Simulation summary

At the DFT (r2SCAN) level, SnAl4BaTe8 (space group C2, No. 5) shows a B0 of 17 GPa.

According to DFT-PBEsol, Y4MgAg3 (space group Im-3m) has a B0 of 67 GPa.

At the DFT (r2SCAN) level, DyNaF4 (space group P3, No. 143) shows a B0 of 88 GPa.

At the DFT (r2SCAN) level, SnP (space group P-3m1, No. 164) shows a B0 of 45 GPa.